Ir (Fm-3m), cleavage through a sheet of Se on Ir sites in the (111) plane, 3.91 Se per nm² or 1 per 4 primitive cells of the plane, neutral cell, cut between atomic planes 2.22 Å apart
functional: RPBE on rescaled r2SCAN geometries
remark: the same calculation in r2SCAN missed its lab check
change in relaxed work of separation per Se atom (bulk-to-surface segregation energy, negative if embrittling): -2.58 eV
relative change in relaxed W_sep vs. the pure crystal: -38.1 %